We ran optB88-vdW//rev-vdW-DF2 on CH₃CH₂I on Ru(0001) with 1.3 cod nm⁻² preadsorbed (1.59 nm² cell, cod: 1,5-cyclooctadiene) (remark: the same calculation in rev-vdW-DF2 missed its lab check on clean surfaces) and found that its adsorption energy E_ads (negative = bound) is -1.24 eV.
We ran DFT (r2SCAN) on a Zn atom (bonded to 4 O; 2.51 Å from the defect) at interstitial H (charge -1; as a hydroxyl; nearest metals Zn at 2.3 Å, In at 2.5 Å, Zn at 2.5 Å, In at 2.7 Å and In at 3.0 Å) in amorphous In-Ga-Zn oxide (In:Ga:Zn = 3:1:1) (remark: not checked against measurements; a learned potential made the glass; metals trap two of the electrons, and in HSE06 such forms are almost never as stable as charge +1; without the cell's charged background, about 0.2 eV higher per unit of positive charge; with the core hole its sign may differ) and found that its initial-state Zn 1s core-level shift (CLS) from the mean Zn binding energy in the defect-free film is -0.01 eV and its Zn 1s binding energy shift without final-state effects, relative to the same atom in the absence of the defect is 0.00 eV.
We ran DFT (r2SCAN) on a Ga atom (bonded to 4 O; 3.75 Å from the defect) at interstitial H (charge +1; as a hydroxyl; nearest metals Ga at 2.4 Å, Zn at 2.5 Å, In at 2.6 Å, In at 2.8 Å and Zn at 3.4 Å) in a-InGaZnO (In:Ga:Zn = 1:4:1) (remark: such values missed their lab check; a learned potential made the glass; the sign means little, as η is near 1) and found that its ⁷¹Ga quadrupole coupling constant (C_Q) is -16.9 MHz and its asymmetry parameter of the nuclear quadrupole interaction is 0.91.
When chlorine incorporated on the oxygen sublattice in monoclinic ZrO₂ (charge +3, on the O site with 3 Zr at 2.05 to 2.16 Å) is calculated with DFT (r2SCAN) (remark: metastable, as the same atoms form a lower defect), the Q_O (Bader, single atom at r = 2.8 Å from the defect centre) is -1.34 e, the Q_Zr (Bader, single atom at r = 2.8 Å from the defect centre) is 2.64 e, the 2-atom average of the O net atomic charge (Bader) at 2.9 Å from the defect center is -1.33 e, the Q_O (Bader, single atom at r = 3.0 Å from the defect centre) is -1.35 e, the Q_O (Bader, single atom at r = 3.2 Å from the defect centre) is -1.35 e and the Q_Zr (Bader, single atom at r = 3.2 Å from the defect centre) is 2.66 e.
We ran ωB97M-V//ωB97X-D3(BJ) on the exchange reaction BBr(CH₃)₂(g) + Al(CH₃)₃(g) → B(CH₃)₃(g) + Al(CH₃)₂Br(g) (remark: not checked against measurements) and found that its enthalpy change from reactants to products at 298 K is -85.6 kJ/mol, its reaction Gibbs free energy (T = 100 °C, p = 1 bar) is -83.1 kJ/mol, its reaction Gibbs free energy (T = 200 °C, p = 1 bar) is -82.2 kJ/mol, its reaction Gibbs free energy (T = 300 °C, p = 1 bar) is -81.2 kJ/mol and its reaction Gibbs free energy (T = 400 °C, p = 1 bar) is -80.1 kJ/mol.
We ran r²SCAN with HSE06 band edges on Ba on Y's site in YAG (Y3Al5O12) [Ia-3d] (in the growth that favours it most, with chemical potentials relative to the elements of -5.18 eV for Ba and -8.05 eV for Y) (remark: not checked against measurements) and found that its formation energy in the -1 charge state with the Fermi level at the valence band maximum is 5.00 eV and its defect formation energy at mid-gap is 1.88 eV.
When subsurface O_i beneath Co/Si-terminated CoSi₂(110) (the most weakly bound atom of an adsorbed layer of 9.9 O atoms/nm² (8 per cell), with the others left on the surface, most stable site up to 2.15 Å deep) is calculated with rev-vdW-DF2 (remark: metastable, as a structure with a displaced host atom lies lower), the signed vertical distance of O above the clean slab's top atoms is -0.82 Å, the nearest O–Si separation is 1.66 Å, the nearest O–Co separation is 1.98 Å, the shortest distance from this oxygen atom to another oxygen atom of the layer is 2.61 Å and the Bader net atomic charge Q(O) is -1.57 e.
When CH₃NH₂ adsorbed on the (101̄1) facet of Ni₂Al₃ with Al as the terminating layer is calculated with rev-vdW-DF2, the adsorption-induced change in zero-point energy is 0.08 eV, the net adsorbate charge (Bader partitioning of the electron density) is -0.11 e, the adsorption-induced work function change at a coverage of one adsorbate per 1.21 nm² is -0.67 eV and the highest unscaled harmonic adsorbate frequency ω_max is 3343 cm^-1.
We ran transition-state theory with Eckart tunneling on PBE0-D3(BJ)//ωB97X-D3(BJ) on the exchange reaction VOCl₃(g) + SiH₂Cl₂(g) → VH(O)Cl₂(g) + SiHCl₃(g) (remark: not checked against measurements) and found that its log₁₀[k∞(100 °C)/(cm³ molec⁻¹ s⁻¹)] is -27.7, its log₁₀[k∞(200 °C)/(cm³ molec⁻¹ s⁻¹)] is -25.0, its log₁₀[k∞(300 °C)/(cm³ molec⁻¹ s⁻¹)] is -23.3 and its log₁₀[k∞(400 °C)/(cm³ molec⁻¹ s⁻¹)] is -22.1.
When the (213̄4) TB in hcp-Hf is calculated with r²SCAN + Landauer transport (remark: this method missed its lab check), the area-specific resistance is 2.08 fΩ m², the mean reflection coefficient for electrons is 52.9 % and the Landauer conductance per unit area is 0.2537 ×10¹⁵ S/m².
When an F atom (in F4Mo; bonded to Mo, and to Ga of the surface) of the adsorbed product of the step O-H* + O-MoF5* → (O)2MoF4* + HF (earlier: MoF6 binds at O-H and loses F as HF) on OH-terminated amorphous InGaZnO₄ (6.9 OH nm⁻²) (coverage 0.86 per nm²) is calculated with r²SCAN+rVV10 (remark: one small patch, and a learned potential made the glass; the surface is metastable, as it has a lower form; the product may have lower forms), the d_F-Mo is 2.15 Å, the F–Ga(surf) bond length is 1.89 Å and the z − z(top heavy atom of the adsorbate-free surface) is 0.6 Å.
When an O atom (bonded to 1 Ga and 3 Zn; 3.64 Å from the defect) at interstitial H (charge +1; as a hydroxyl; nearest metals Zn at 2.5 Å, Zn at 2.5 Å, Zn at 2.6 Å, Zn at 2.8 Å and Zn at 2.9 Å) in a-GaZnO (Ga:Zn = 1:5) is calculated with LAK on r²SCAN geometries (remark: such values missed their lab check; a learned potential made the glass; includes a lasting rearrangement of the glass; the sign means little, as η is near 1), the ¹⁷O quadrupole coupling constant (C_Q) is 3.16 MHz.
We ran PBEsol ΔSCF on r²SCAN+rVV10 geometries on a C atom (in C11H19O2; bonded to 3 H and C; one of 6 alike) of reacted 2,2,6,6-tetramethyl-3,5-heptanedione (enol) (split into C11H19O2 (on Cu) and H (on O)) on bare Cu2O(111) (coverage 0.81 per nm²) (remark: not checked against measurements; another termination may be more stable; the surface is metastable, as it has a lower form; includes a rearrangement of the slab; other products may be lower) and found that its core-level C 1s binding-energy shift (relative to C bonded to 3 H and C in gaseous Hthd, a mean over 6 such atoms) is -0.72 eV.
When the reaction O-GaEt2* + O3 → O-GaEt(CH2CH2-OOOH)* (oxidant's insertion; following O-H* + GaEt3 → O-GaEt2* + C2H6; the grafted Ga is bonded to one O and one OH of the surface) on α-cristobalite SiO₂(101) with 4.9 Q3 silanols (single Si-OH) per nm² (1.63 nm² cell) is calculated with r²SCAN+rVV10 (remark: not checked against measurements), the reaction energy ΔE, separated reactants → product is -2.23 eV and the energy of the product at the best site found, relative to the separated reactants is -2.52 eV.
We ran RPBE ΔSCF on r²SCAN+rVV10 geometries on a C atom (bonded to 2 O and C, and to W of the surface) of intact adsorbed CF3COOH on clean W(110) surface (coverage 0.88 per nm²) (remark: not checked against measurements) and found that its C 1s CLS (reference: C bonded to 2 O and C in CF₃COOH gas, adsorbate-free surface WF added) is -4.53 eV.
When copper incorporated on the silicon sublattice in 3C-SiC [F4̄3m] (3C polytype, charge -1, spin 1, about C3v symmetry, nucleus: Cu with 4 C at 1.99 to 2.02 Å, part of the defect and with the most spin) is calculated with DD-PBE0 on HSE06 geometries, the N↑ − N↓ in the atom's Voronoi cell is 0.568 electrons.
We ran hybrid DFT (HSE06) on an added N atom (bonded to 1 N at 1.40 Å and 3 Al at 1.99 to 2.14 Å; 1.7 Å into the amorphous Al2O3 from the interface) at an O vacancy with 2 N in place of 2 O beside it (charge +3; spin moment 1 μB; 0.8 Å into the amorphous Al2O3 from the interface) in a stack of amorphous Al₂O₃/amorphous InGaZn₄O₇ heterostructure (remark: one small model of the interface; includes a wider rearrangement of the stack; atoms move off their sites) and found that its q_N (IAO, ground state) is -0.49 e.
We ran DFT (r2SCAN) on an O atom (bonded to 2 In and 1 Ga at 1.83 to 2.28 Å) in a-InGaZnO (In:Ga:Zn = 3:2:1) (defect-free, quenched sample 7) (remark: such values missed their lab check; a learned potential made the glass) and found that its ¹⁷O quadrupole coupling constant (C_Q) is -3.71 MHz and its asymmetry parameter of the nuclear quadrupole interaction is 0.67.
We ran TASK on r²SCAN geometries on Zn₂SnO₄ (P₄₁₂₂) doped to 3.1×10²¹ cm⁻³ with Zr on the Zn sublattice (12.5% of sites) (periodic array of neutral dopants, site beside 4 O, at the undoped r2SCAN lattice, site symmetry 1, no spin-orbit coupling) (remark: not checked against measurements; the host is distorted throughout the cell; another form is close in energy, and other methods may prefer it) and found that its change in energy with doping of the lowest level arising from valence band edge splitting is -0.222 eV, its spectral weight of the lowest sublevel of the split valence band edge is 15 %, its doping-induced shift of the second-lowest sublevel of the split valence band edge is -0.049 eV, its VBM spectral weight (second split component from the bottom) is 24 %, its ΔE on doping of the third-lowest level into which the VB edge splits is 0.024 eV and its percentage spectral weight of the third-lowest split VBM level is 24 %.
When the band of the symmetric Ru-C stretch of CH bonded to two C and Ru (one mode per cell) at the reacting site after the step RuCp2 → Ru(C5H5)* + C5H5* on clean Rh(111) surface (1.0 nm² cell) is calculated with rev-vdW-DF2 (remark: such values missed their lab check in r2SCAN+rVV10; the product may have lower forms), the harmonic vibrational wavenumber ν̃ is 310 cm^-1.
When the reaction Sc(N(CH3)2)3* → Sc(N(CH3)2)2* + N(CH3)2* on Al/Sc-terminated Al3Sc(111) precovered with 3.4 N(CH3)2 per nm² (2.03 nm² cell) is calculated with harmonic transition-state theory on rev-vdW-DF2 (remark: this method missed its lab check on clean surfaces' barriers; the layer rearranges into a higher form than its reference, and a lower one may exist; an adsorbed state may be short-lived; may be too fast, as any rise to the separated fragments isn't counted), the log₁₀ of the forward rate constant kf (s⁻¹) at 200 °C is 1.8, the log₁₀ of the forward rate constant kf (s⁻¹) at 300 °C is 3.7 and the log₁₀ of the forward rate constant kf (s⁻¹) at 400 °C is 5.1.
When the nitrogen-hydrogen pair (N_O–Hᵢ) in c-In₂O₃ (net spin 1 μB at charge +1 and 0 μB at charge 0, in a metastable form at charge 0) is calculated with DD-r²SCAN + one-dimensional multiphonon theory with HSE06 coupling (remark: one charge is never the lowest (negative U); other routes probably dominate; such values missed their lab check badly, and real capture can be far faster), the σn (direct multiphonon, 300 K, q = +1) is 6.3e-17 cm².
When a recoiling As atom in AlAs [F-43m] (bonded to 4 Al, 144-atom cell at 0 K, kicked along [0.32 -0.48 1], 26° from pointing at a bonded neighbour, on a line that passes 1.1 Å from the Al atom 2.2 Å ahead) is calculated with r²SCAN molecular dynamics (remark: not checked against measurements; from the kinematics of one head-on collision with a free atom), the minimum incident H ion energy to transfer the threshold displacement energy (any surviving defect) is 344 eV, the minimum incident He ion energy to transfer the threshold displacement energy (any surviving defect) is 93.5 eV, the minimum incident B ion energy to transfer the threshold displacement energy (any surviving defect) is 40.8 eV, the minimum incident F ion energy to transfer the threshold displacement energy (any surviving defect) is 27.9 eV, the minimum incident Ar ion energy to transfer the threshold displacement energy (any surviving defect) is 19.8 eV and the minimum incident As ion energy to transfer the threshold displacement energy (any surviving defect) is 18.0 eV.
We ran DFT (PBEsol) on polar orthorhombic (Pca21) Hf0.5Zr0.5O2 with Y on 6.25% of the cation sites and Ta on 6.25% of the cation sites (clamped to the polar phase's (001) plane at 0% biaxial strain, in its own lowest orientation, one quasi-random Hf14Zr14Y2Ta2O64 cell) (remark: not checked against measurements) and found that its energy referenced to the polar Pca21 film is 0.0 meV per formula unit.
When gaseous InCl2(iPr-amd) (name: dichloro(N,N'-diisopropylacetamidinato)indium) is calculated with binary-encounter-Bethe (BEB) theory on Hartree-Fock orbitals with an ωB97M-V threshold (remark: not checked against measurements), the total electron-impact ionization cross section at 70 eV is 32.4 Å², the total electron-impact ionization cross section at 100 eV is 31.9 Å², the total electron-impact ionization cross section at 200 eV is 25.7 Å², the total electron-impact ionization cross section at 500 eV is 15.3 Å² and the total electron-impact ionization cross section at 1000 eV is 9.33 Å².
We ran PBEsol ΔSCF on r²SCAN+rVV10 geometries on an O atom (bonded to C, and to Hf of the surface) of intact adsorbed HCOOH on chlorinated (1̄11) surface of monoclinic HfO₂ carrying 2.3 terminal (singly bonded) and 6.9 bridging Cl per nm² (coverage 0.76 per nm²) (remark: its lab check passed, but had no case like this) and found that its O 1s binding energy (referenced to the vacuum level of the adsorbate-free surface, calibrated to one measured line) is 538.95 eV and its XPS chemical shift of O 1s from the substrate component is 1.89 eV.
We ran PBEsol on HSE06 geometries on an O vacancy with added 2 H (charge +2; 0.7 Å into the amorphous SiO2 from the interface; nearest its centre are Si at 1.0 Å, O at 1.2 Å and H at 1.6 Å) in a stack of o-Hf₀.₅Zr₀.₅O₂(100) on a-SiO₂ (remark: atoms' shifts narrowly missed their lab check; one small model of the interface; the alloy is an ordered stand-in; includes a wider rearrangement of the stack) and found that its defect-induced initial-state O 1s CLS of a single atom at 3.9 Å from the centre of the defect is 0.66 eV, its defect-induced initial-state O 1s CLS of a single atom at 4.1 Å from the centre of the defect is 0.94 eV, its defect-induced initial-state O 1s CLS of a single atom at 4.3 Å from the centre of the defect is 0.45 eV, its defect-induced initial-state O 1s CLS of a single atom at 4.4 Å from the centre of the defect is 0.97 eV, its defect-induced initial-state Si 2p CLS of a single atom at 4.6 Å from the centre of the defect is 0.73 eV and its defect-induced initial-state Si 2p CLS of a single atom at 4.9 Å from the centre of the defect is 0.66 eV.
When aqueous Ta-O scission with H₃PO₄ as the etching species (TaO(OH)₂-OTaO(OH)₂ cluster for Ta₂O₅) (3 further explicit waters, etchant at 1 mol/L, a path on which the metal first binds the new group) is calculated with LC-ωPBE-D3(BJ)/SMD//B3LYP-D4 (remark: this method missed its lab check; the metal has fewer neighbors than in many solids, so may react far more easily than its film; the metal may hold too few waters; ωB97M-V's barriers on metals are below measured ones; forms with a further bridge, which can be much lower, were left out), the ΔG‡ at 25 °C (maximum rise in G from the reactants or any prior minimum) is 60.2 kJ/mol.
We ran hybrid DFT (HSE06) on boron incorporated on the silicon sublattice in orthorhombic Si₂N₂O [Cmc2₁] (net spin 1 μB at charge 0 and 0 μB at charge -1) and found that its (0/−) acceptor level above the valence band is 1.07 eV and its (0/−) acceptor level below the conduction band is 5.53 eV.
We ran hybrid DFT (HSE06) on the boron-fluorine pair (B_Ge–Fᵢ) in zinc-blende Si₀.₅Ge₀.₅ (an ordered alloy, charge -1, spin 1/2, about Cs symmetry, nucleus: Si with 4 Ge at 2.35 to 2.40 Å, 2.35 Å from the atom with the most spin) (remark: this charge is never the stable one; probably depends on the cell's size; the isotropic part lacks core polarization) and found that its ²⁹Si principal hyperfine coupling constant (smallest in magnitude) is -53.7 MHz, its median-magnitude eigenvalue of A(²⁹Si) is -54.1 MHz and its largest-magnitude principal component of A(²⁹Si) is -58.0 MHz.
When interstitial H in amorphous In-Si oxide (In:Si = 14:1) (mean over samples) is calculated with DFT (r2SCAN) (remark: a learned potential made the glass; not checked against measurements; the RPA puts such levels lower in energy), the position of the (+1/-1) defect level below the bottom of the conduction band (energetically most favourable site for each charge, hydride centres only at -1) is -1.47 eV.
We ran LDA on r²SCAN+rVV10 geometries on Gd_Hf–V_O complex at the 180° (100) domain wall in orthorhombic Pca2_1 HfO₂ (with the tetragonal pattern reversed and the polar layers in register, charge +1, defect at (0, 0, 0) and (0.25, -0.25, 0.25) of the non-polar parent's cell, 3-fold O site, one defect per 51 Å² of wall) (remark: not checked against measurements; the wall slides freely from some places; uncorrected for its images' field, which can attract the wall) and found that its defect–domain-wall binding energy (positive = attractive) is 1.278 eV.